Computed values

At the PET-OMat-S (machine-learned potential) level, B5NP4 [Cm] (-1% uniaxial strain along [010]) shows an energy relative to the unstrained cell of 1.188 meV/atom and a uniaxial stress, positive in tension of -3.704 GPa.
According to PET-MAD-S 1.6 (machine-learned potential), GeCN2O [P21] (+2.25% shear strain between [100] and [010]) has an energy relative to the unstrained cell of 1.724 meV/atom and a shear stress of 2.536 GPa.